First-principles data

- Mn2FeTaO6 in #146: r2SCAN+U and HSE06 11 component of the elastic stiffness tensor in Voigt notation 316 GPa, 12 component of the elastic stiffness tensor in Voigt notation 155 GPa, 13 component of the elastic stiffness tensor in Voigt notation 121 GPa, 33 component of the elastic stiffness tensor in Voigt notation 245 GPa, 44 component of the elastic stiffness tensor in Voigt notation 72.0 GPa, 14 component of the elastic stiffness tensor in Voigt notation 10.2 GPa
- CaCoFeF6 in #102: r2SCAN+U and HSE06 11 component of the elastic stiffness tensor in Voigt notation 109 GPa, 12 component of the elastic stiffness tensor in Voigt notation 92.5 GPa, 13 component of the elastic stiffness tensor in Voigt notation 78.6 GPa, 33 component of the elastic stiffness tensor in Voigt notation 164 GPa, 44 component of the elastic stiffness tensor in Voigt notation 26.7 GPa, 66 component of the elastic stiffness tensor in Voigt notation 80.1 GPa